{"formula": "BaCu4P2", "sg": "R-3m", "xc": "PET-MAD-S 1.6 (machine-learned potential)", "frequency of the lowest Γ-point optical mode (negative values denote imaginary frequencies) [1/cm]": 70.06}
{"formula": "SnO2", "sg": "Fd-3m", "xc": "r2SCAN", "ΔHf [eV per atom]": -1.63, "measured": "SnO2 (rutile, P42/mnm): formation enthalpy -138.8 kcal/mol"}
{"formula": "MnFe2Pt2Ni", "sg": "P2/m", "xc": "r2SCAN", "average DOS within approximately ±0.4 eV of the Fermi level [states/eV per atom]": 0.663, "largest atomic spin magnetic moment [Bohr magnetons]": 4.087}
{"formula": "Au4Zn", "sg": "R-3m", "case": "(10-11) slab, 10.0 Å thick layer", "xc": "vdW-DF2", "remark": "doubtful: it includes the strain energy of another functional's geometry", "surface energy σ [J m⁻²]": 0.22}
{"formula": "Pd3Ni4Ge4", "sg": "Imm2", "case": "Sb substituting for Ge (9-fold site), 1 in 12", "xc": "r2SCAN", "unit-cell parameter a [angstrom]": 3.841, "b lattice parameter [angstrom]": 10.86, "c-axis length [angstrom]": 7.204, "mean dopant-site bond length (CN = 9) [angstrom]": 2.609, "ΔV_atom/V_atom [%]": 1.738}
{"formula": "SrNi2ZnF8", "sg": "Cmmm", "xc": "HSE06", "unit-cell parameter a [angstrom]": 6.828, "b lattice parameter [angstrom]": 7.084, "c-axis length [angstrom]": 6.566}
{"formula": "Rb2NaRhF6", "sg": "Fm-3m", "case": "(1 1 0) slab, 9.0 Å thick layer", "xc": "HSE06", "ionization potential (IP) [eV]": 6.56}
{"formula": "Ga4Al4N7As", "sg": "Cm", "case": "Hg substituting for Al (site 3 of 4), 12.5% Hg", "xc": "LDA", "average DOS within approximately ±0.4 eV of the Fermi level [states/eV per atom]": 0.028}